Simulation summary

Bis(ethylcyclopentadienyl)ruthenium adsorbed on a full inhibitor layer of (dimethylamino)trimethylsilane (bound by SiMe3(NMe2) + H* → SiC3H9* + C2H7N; 3.1 per nm²) on m-HfO2(-111) with surface hydroxyls present as bridging OH (2.3 nm⁻²) and terminal OH (2.3 nm⁻²) (lateral cell area: 1.31 nm²) was studied in ωB97M-V//r2SCAN+rVV10 (remark: not checked against measurements; crowded by its periodic images), where its molecular E_ads, negative for exothermic adsorption equals -0.77 eV. The reaction [C4H10O3Si]H* + Hf(NMe2)4 → [C4H10O3Si]Hf(NMe2)3* + HNMe2 (Hf(NMe2)4 = tetrakis(dimethylamido)hafnium) at a full inhibitor layer of butyltrihydroxysilane (bound by Si(nBu)(OH)3 → SiC4H11O3* + ½ H2; 5.4 per nm²), less one molecule per cell, on bare W(110) (1.48 nm² cell) was studied in r2SCAN+rVV10 (remark: the reference layer relaxed to a lower form), where its H–N distance of the forming or breaking bond in the activated complex equals 1.06 Å, its Hf–O distance of the forming or breaking bond in the activated complex equals 3.18 Å, its O–H distance of the forming or breaking bond in the activated complex equals 1.62 Å and its Hf–N distance of the forming or breaking bond in the activated complex equals 2.28 Å. Within transition-state theory on optB88-vdW//r2SCAN+rVV10, the reaction [C5H6O2]H* + Ru(EtCp)2 → [C5H6O2]Ru(EtCp)* + EtCpH (Ru(EtCp)2 = bis(ethylcyclopentadienyl)ruthenium) at a full inhibitor layer of acetylacetone (enol) (bound by Hacac → C5H7O2* + ½ H2; 2.5 per nm²), less one molecule per cell, on bare Ru(0001) (1.57 nm² cell, gas at 10 Pa) (remark: not checked against measurements; a higher saddle may lie on the way; no saddle was found; the products lie above the transition state; with estimated vibrations) is found to have a log10(net TOF / s⁻¹) at 350 °C, without competing reactions of 0.9. The reaction O-H* + Ru(EtCp)2 → O-Ru(EtCp)* + EtCpH (Ru(EtCp)2 = bis(ethylcyclopentadienyl)ruthenium) at a full inhibitor layer of tris(dimethylamino)(methyl)silane (bound by SiMe(NMe2)3 + H* → SiC5H15N2* + C2H7N; 1.4 per nm²) on a-SiO2 with a surface OH coverage of 4.1 per nm² (lateral cell area 1.45 nm², under 10 Pa of gas) was studied in transition-state theory on optB88-vdW//r2SCAN+rVV10 (remark: not checked against measurements; one patch of a glass that a learned potential made; the slab has a lower form; with estimated vibrations), where its log10(net TOF / s⁻¹) at 150 °C, without competing reactions equals -19.2 and its log10(net TOF / s⁻¹) at 250 °C, without competing reactions equals -16.1. The reaction [C4H9S]* + Mo(CO)6 → [C4H9S]Mo(CO)5* + CO at a full inhibitor layer of butanethiol (bound by BuSH → C4H9S* + ½ H2; 5.6 per nm²), less one molecule per cell, on pristine (100) surface of TiN (lateral cell area: 1.78 nm²) was studied in r2SCAN+rVV10 (remark: not checked against measurements; an unconfirmed saddle; the reference layer relaxed to a lower form), where its transition-state energy referenced to the reactants at infinite separation equals 2.22 eV and its energy barrier with respect to the adsorbed state equals 2.62 eV. The reaction [C2F3O2]* + Ru(tmm)(CO)3 → [C2F3O2]Ru(tmm)(CO)2* + CO (Ru(tmm)(CO)3 = tricarbonyl(trimethylenemethane)ruthenium) at a full inhibitor layer of CF3COOH (bound by CF3COOH → C2O2F3* + ½ H2; 6.1 per nm²), less one molecule per cell, on clean Cu(111) (lateral cell area 1.48 nm², under 10 Pa of gas) was studied in transition-state theory on rev-vdW-DF2//r2SCAN+rVV10 (remark: not checked against measurements; a higher saddle may lie on the way; no saddle was found; the products lie above the transition state; with estimated vibrations), where its log10(net TOF / s⁻¹) at 150 °C, without competing reactions equals -24.8, its log10(net TOF / s⁻¹) at 250 °C, without competing reactions equals -20.2 and its log10(net TOF / s⁻¹) at 350 °C, without competing reactions equals -17.0.